DFT results

## a-Si3N4, reaction Si-N + H2S → Si-SH + H-N of one molecule with one Si-N bond, one bond selected for low E_TS, r = 1.82 Å, CN(attacked Si) = 4 N, CN(leaving N) = 3 Si, θ(Si–N–Si) = 90° and 134° relative to the bond
r2SCAN+rVV10 results
remark: a learned potential made the glass; other bonds change too
ΔE_ZPE for the reaction (starting from the free gas and the empty glass): 0.19 eV